First-principles data

When V8Pd in I4/mmm (at 1.5 GPa) is calculated with DFT (PBEsol) (remark: without LO-TO splitting), the maximum zone-center phonon frequency (no LO-TO splitting) is 335 cm⁻¹.
When AgAuPd2Si4Sr2 in C222, no. 21 is calculated with HSE06 hybrid DFT, the lowest zone-centre optic mode frequency (negative when imaginary) is 57.01 cm⁻¹.
We ran DFT (PBEsol) on Bi2CeLi3 in P-3m1, no. 164 (under biaxial strain of +1.5% in the (10-10) plane) and found that its lowest zone-centre optic mode frequency (negative when imaginary) is 62.96 cm⁻¹.
We ran SevenNet-l3i5 (machine-learned potential) on sodium bismuth fluoride (NaBiF4) in P4/mmm, no. 123 and found that its ΔH_f is -2.64 eV atom⁻¹.
When cadmium hafnate (CdHfO3) in R-3, no. 148 (in the MgHfO3 lattice) is calculated with r2SCAN meta-GGA (remark: without LO-TO splitting), the maximum zone-center phonon frequency (no LO-TO splitting) is 762 cm⁻¹.
When Mg4Se2SnTe3 in R3m, no. 160 (under biaxial strain of -2% in the (0001) plane) is calculated with r2SCAN meta-GGA, the ε_zz (z normal to the (0001) plane) is 1.385 %.
When Al3P2Sb in P3m1, no. 156 ([11-20] axis strained by -2.4%, remaining dimensions unchanged) is calculated with TPSS, the strain-induced change in total energy is 5.808 meV/atom and the uniaxial tensile stress (negative in compression) is -3.293 GPa.
When Br2ClIPt in C2/m, no. 12 is calculated with rVV10, the average volume per atom is 27.6 Å^3/atom.
When La5YIn2N2 in I4/mmm is calculated with r2SCAN meta-GGA, the average volume per atom is 26.4 Å^3/atom.
When Bi2CuO6Ru in R3, no. 146 (at a pressure of 2 GPa) is calculated with PET-OMat-S (machine-learned potential) (remark: not the ground state), the average volume per atom is 12.8 Å^3/atom.
When As2BrClSr4 in P2/m, no. 10 is calculated with PET-MAD-S 1.6 (machine-learned potential) (remark: without LO-TO splitting), the maximum zone-center phonon frequency (no LO-TO splitting) is 181 cm⁻¹.
We ran DFT (PBEsol) on AlHfZr in P63/mmc, no. 194 and found that its ΔH_f is -0.32 eV atom⁻¹.
We ran MACE-MPA-0 (machine-learned potential) on Ca2O4Ta in I4/mmm, no. 139 (at a pressure of 2 GPa) and found that its average volume per atom is 13.6 Å^3/atom.
We ran HSE06 hybrid DFT on GeIn2SnSr3 in Imm2, no. 44 and found that its θ_D from elastic constants is 232.8 K.
We ran r2SCAN meta-GGA on F3O3Rb3W in R3, no. 146 (+3% [1-100]/[11-20] shear strain) (remark: without LO-TO splitting) and found that its maximum zone-center phonon frequency (no LO-TO splitting) is 919 cm⁻¹.
When CuHfNbRu in Pmmm, no. 47 is calculated with MACE-MPA-0 (machine-learned potential) (remark: without LO-TO splitting), the maximum zone-center phonon frequency (no LO-TO splitting) is 159 cm⁻¹.
When Cd6S5Te in Cm, no. 8 is calculated with Stillinger-Weber (force field), the bulk modulus B is 58 GPa.
We ran PET-OMAD-S (machine-learned potential) on CdPbSTe in R3m, no. 160 and found that its average volume per atom is 31.9 Å^3/atom.
We ran SevenNet-0 (machine-learned potential) on CrNi8V in P4/m, no. 83 and found that its average volume per atom is 10.9 Å^3/atom.
We ran r2SCAN meta-GGA on Ni2Si3V in P-4m2, no. 115 (remark: without LO-TO splitting) and found that its maximum zone-center phonon frequency (no LO-TO splitting) is 382 cm⁻¹.
When BaCuP in P63/mmc, no. 194 is calculated with DFT (PBEsol), the density of states within about 0.2 eV of the Fermi energy is 0.180 states/eV per atom, the isotropic shear modulus μ (Hill approximation) is 40.01 GPa, the Hill Young's modulus E_H is 100.0 GPa, the elastic constant C11 is 125.1 GPa, the elastic constant C12 is 34.23 GPa and the elastic constant C13 is 44.20 GPa.
When LuO2 in C2/m, no. 12 is calculated with DFT (PBEsol), the average volume per atom is 11.9 Å^3/atom.
When PbSn4Te5 in C2/m, no. 12 is calculated with r2SCAN meta-GGA, the ΔH_f is -0.31 eV atom⁻¹.
When Nb2Zr in Cmcm, no. 63 is calculated with DFT (PBEsol), the bulk modulus B is 137 GPa.